Calculated properties

r2SCAN+rVV10 predicts that the reaction Si-H* + Si(OEt)4 → Si-Si(OEt)3* + EtOH (ligand exchange on a hydrogen-ended surface) on Si(100)-(2×1)-H with singly H-terminated dimer atoms (1.18 nm² cell) (remark: not checked against measurements) has an adsorption energy before reaction (negative if bound) of -0.56 eV, a reaction energy (from the separated reactants to the separated products) of 0.74 eV, a reaction energy (from the separated reactants to the separated products, at the best site found) of 0.66 eV, a reaction energy (from the separated reactants to the adsorbed products, before desorption) of 0.38 eV and a desorption energy of the gaseous product of 0.35 eV.
r2SCAN+rVV10 gives the etch step (*O)SiF3 + HCl(g) → *OH + SiClF3(g) (HCl breaking the last Si-O back bond; once the site has reacted with 2 HF) on a-SiO₂ with 4.1 OH/nm² (at a site where one Si atom starts bonded to F at 1.56, F at 1.57, F at 1.57, O at 1.60 Å, 1.45 nm² cell) (remark: not checked against measurements; one patch of a glass that a learned potential made; one site of one small amorphous model; the surface is metastable, as it has a lower form) an adsorption energy before reaction (negative if bound) of -0.41 eV, a reaction energy (from the separated reactants to the separated products) of 0.52 eV, a reaction energy (from the separated reactants to the separated products, at the best site found) of 0.35 eV and a reaction energy (from the separated reactants to the adsorbed products, before desorption) of 0.10 eV.